Simulation summary

1. Fr2TlScF6 in Fm-3m, No. 225: DFT (r2SCAN) energy above the ground-state hull 0.0 meV per atom, ρ_calc 6.39 g/cm3, heat of formation with spin-orbit effects included -3.297 eV/atom
2. SrMgPd2Ga4 in R-3m, No. 166: DFT (r2SCAN) closest Pd–Ga contact distance 2.50 angstrom, closest Mg–Ga contact distance 2.79 angstrom, closest Sr–Ga contact distance 3.25 angstrom